1. gaseous dmbd, 10 Pa in 100 Pa of N2, dmbd: 2,3-dimethylbutadiene: unimolecular rate theory on r2SCAN-D4//PBE0-D3(BJ) (remark: the same calculation in ωB97M-V missed its lab check on main-group rates; faster routes may be missing) log10 of an upper bound on the total one-step unimolecular decomposition rate in s⁻¹ at 100 °C -27.7, log10 of an upper bound on the total one-step unimolecular decomposition rate in s⁻¹ at 200 °C -17.6, log10 of an upper bound on the total one-step unimolecular decomposition rate in s⁻¹ at 300 °C -11.0, log10 of an upper bound on the total one-step unimolecular decomposition rate in s⁻¹ at 400 °C -6.3, T(k_tot,upper = 0.01 s⁻¹) for one-step unimolecular decomposition 530 °C
2. amorphous InGaZnO4 with a low mass density of 4.75 g cm⁻³, O atom (bonded to 1 Ga and 2 Zn; to 1 In, 1 Ga and 1 Zn without the defect; 2.50 Å from the defect) at interstitial H (charge -1; as a hydroxyl; nearest metals Zn at 2.4 Å, In at 2.6 Å, In at 2.6 Å, In at 2.9 Å and Zn at 3.2 Å): r2SCAN (remark: such values missed their lab check; a learned potential made the glass; it may ionize in a larger cell; metals trap two of the electrons, and in HSE06 such forms are almost never as stable as charge +1) ¹⁷O NMR quadrupolar coupling parameter C_Q 4.29 MHz, asymmetry parameter η of the electric field gradient tensor 0.25